DFT results

adsorbed Ni cluster of size n = 5 on an isolated MoS2 monolayer with a 1/16 fraction of S vacancies in its top S plane, most stable isomer not lying flat on the surface by r2SCAN+rVV10 => shortest intracluster Ni–Ni distance 2.29 Å, min. distance to a surface sulfur atom 2.08 Å, net atomic charge summed over the cluster, Bader method 0.95 e, net Hirshfeld spin moment of the cluster 2.3 μB, binding energy of the cluster to the surface, relative to the free cluster in the same frozen geometry (positive if bound) 8.97 eV
Ni_3/MgO(100) (clean surface), most stable flat-lying geometry by r2SCAN+rVV10 => shortest intracluster Ni–Ni distance 2.30 Å, min. distance to a surface oxygen atom 1.98 Å, net atomic charge summed over the cluster, Bader method -0.33 e, net Hirshfeld spin moment of the cluster 4.0 μB, binding energy of the cluster to the surface, relative to the free cluster in the same frozen geometry (positive if bound) 3.47 eV
cluster of 4 Ni atoms on a MoSe2 monolayer, most stable flat-lying geometry by r2SCAN+rVV10 => shortest intracluster Ni–Ni distance 2.34 Å, min. distance to a surface selenium atom 2.13 Å, net atomic charge summed over the cluster, Bader method 0.71 e, net Hirshfeld spin moment of the cluster 0.0 μB, binding energy of the cluster to the surface, relative to the free cluster in the same frozen geometry (positive if bound) 7.17 eV
4-atom nickel cluster on the bare (001) face of β-Mo2N, most stable flat-lying geometry by PBEsol => shortest intracluster Ni–Ni distance 2.42 Å, min. distance to a surface nitrogen atom 1.87 Å, net atomic charge summed over the cluster, Bader method -0.62 e, net Hirshfeld spin moment of the cluster 0.0 μB, binding energy of the cluster to the surface, relative to the free cluster in the same frozen geometry (positive if bound) 11.23 eV
Ni2/Mo(110), most stable flat-lying geometry by r2SCAN+rVV10 => shortest intracluster Ni–Ni distance 2.48 Å, min. distance to a surface molybdenum atom 2.38 Å, net atomic charge summed over the cluster, Bader method -0.78 e, net Hirshfeld spin moment of the cluster 0.0 μB, binding energy of the cluster to the surface, relative to the free cluster in the same frozen geometry (positive if bound) 7.50 eV
a 5-atom Ni cluster on Cu(100), lowest heaped or upright form by r2SCAN+rVV10 => shortest intracluster Ni–Ni distance 2.31 Å, min. distance to a surface copper atom 2.42 Å, net atomic charge summed over the cluster, Bader method 0.04 e, net Hirshfeld spin moment of the cluster 4.5 μB, binding energy of the cluster to the surface, relative to the free cluster in the same frozen geometry (positive if bound) 9.21 eV
Ni4/Ag(111), most stable isomer not lying flat on the surface by r2SCAN+rVV10 => shortest intracluster Ni–Ni distance 2.26 Å, min. distance to a surface silver atom 2.58 Å, net atomic charge summed over the cluster, Bader method 0.24 e, net Hirshfeld spin moment of the cluster 3.7 μB, binding energy of the cluster to the surface, relative to the free cluster in the same frozen geometry (positive if bound) 5.80 eV
Ni4/Al(111), most stable flat-lying geometry by r2SCAN+rVV10 => shortest intracluster Ni–Ni distance 2.35 Å, min. distance to a surface aluminum atom 2.24 Å, net Hirshfeld spin moment of the cluster 0.0 μB, binding energy of the cluster to the surface, relative to the free cluster in the same frozen geometry (positive if bound) 10.33 eV
a 6-atom Ni cluster on bare NiAl(110), lowest flat-lying form by r2SCAN+rVV10 => shortest intracluster Ni–Ni distance 2.35 Å, min. distance to a surface aluminum atom 2.29 Å, net atomic charge summed over the cluster, Bader method -2.35 e, net Hirshfeld spin moment of the cluster 4.0 μB, binding energy of the cluster to the surface, relative to the free cluster in the same frozen geometry (positive if bound) 12.30 eV
a 3-atom Ni cluster on bare α-Al2O3(0001), lowest flat-lying form by r2SCAN+rVV10 (remark: the flat form isn't level) => shortest intracluster Ni–Ni distance 2.24 Å, min. distance to a surface oxygen atom 1.94 Å, net atomic charge summed over the cluster, Bader method 0.09 e, net Hirshfeld spin moment of the cluster 2.4 μB, binding energy of the cluster to the surface, relative to the free cluster in the same frozen geometry (positive if bound) 4.21 eV
a 4-atom Ni cluster on bare GaN(10-10), lowest flat-lying form by r2SCAN+rVV10 => shortest intracluster Ni–Ni distance 2.31 Å, min. distance to a surface nitrogen atom 1.90 Å, net atomic charge summed over the cluster, Bader method 0.66 e, net Hirshfeld spin moment of the cluster 0.1 μB, binding energy of the cluster to the surface, relative to the free cluster in the same frozen geometry (positive if bound) 7.97 eV
Ni_2 cluster adsorbed on the α-cristobalite SiO2(101) surface at a coverage of 4.9 single silanols/nm², most stable flat-lying geometry by r2SCAN+rVV10 (remark: may include a change of the surface itself) => shortest intracluster Ni–Ni distance 2.13 Å, min. distance to a surface oxygen atom 1.99 Å, net atomic charge summed over the cluster, Bader method 0.12 e, net Hirshfeld spin moment of the cluster 2.0 μB, binding energy of the cluster to the surface, relative to the free cluster in the same frozen geometry (positive if bound) 1.47 eV